Calculated properties

At the PBEsol ΔSCF on r2SCAN+rVV10 geometries level, a surface Si atom (bonded to 4 O; 1.8 Å below the surface's top heavy atom; one of 4 alike) of α-cristobalite SiO2(101) slab with single (Q3) silanols at a coverage of 4.9 nm⁻² (remark: its lab check passed, but had no case like this) shows a Si 2p3/2 CEBE (vs. vacuum, calibrated to one measured line) of 108.40 eV and a Si 2p3/2 core-level shift with respect to the substrate line of 0.00 eV.